We ran r2SCAN on the (110) facet of monoclinic IrGe2 (P2/m, No. 10) and found that its surface energy σ is 1.1 J/m2.